Calculated properties

crystal & system & theory & remark & distance from the vacant site to Ga (the 4 nearest Ga) [Å] \\
\hline
GaSb-I & antimony monovacancy (V_Sb), charge +3 & r2SCAN meta-GGA & a lower structure may have been missed; this charge state may not be the stable one & 3.20 \\